First-principles data

crystal	symmetry	theory	result
KLa2FeO6	R-3	rev-vdW-DF2+U	magnetic moment per atom 0.30 Bohr magnetons per atom
InGaBAlSb₄	Pm	mTASK	density of states within about 0.2 eV of the Fermi energy 0.015 states/eV per atom